r2SCAN meta-GGA predicts that cubic Al (Fm-3m, no. 225) (in compression along [100], other stresses relaxed) has a distance between the Al-Al neighbours that the load stretches most (at 0% compressive strain) of 2.820 Å, a distance between the Al-Al neighbours that the load stretches most (at 0.8% compressive strain) of 2.828 Å, a distance between the Al-Al neighbours that the load stretches most (at 2% compressive strain) of 2.839 Å, a distance between the Al-Al neighbours that the load stretches most (at 4% compressive strain) of 2.860 Å, a distance between the Al-Al neighbours that the load stretches most (at 6% compressive strain) of 2.885 Å and a distance between the Al-Al neighbours that the load stretches most (at 8% compressive strain) of 2.914 Å.